Calculations on CrB-type CaSi in Cmcm (axis convention c < a < b) with r²SCAN + Boltzmann transport with electron-phonon scattering (remark: this method missed its lab check) yield an electrical resistivity due to phonon scattering at 295 K, current along a of 40.0 micro-ohm cm, a phonon-limited electrical resistivity along b at 295 K of 66.4 micro-ohm cm, an electrical resistivity due to phonon scattering at 295 K, current along c of 23.4 micro-ohm cm, a resistivity due to phonon scattering at T = 295 K (1/σ_avg, with σ averaged over directions) of 36.2 micro-ohm cm and an EMFP at 295 K (ρλ product / phonon-limited resistivity) of 8.38 nm.

With r²SCAN+rVV10, we obtain for lone Mo adatom on a suspended 1T-PtSe2 sheet, one layer thick, with a single Pt vacancy (relaxed adsorption geometry, approach from above, periodic sheet of 47 atoms) a highest occupied level relative to vacuum on the atom side of -4.94 eV and a LUMO level, with the atom-side vacuum level as zero of -4.46 eV.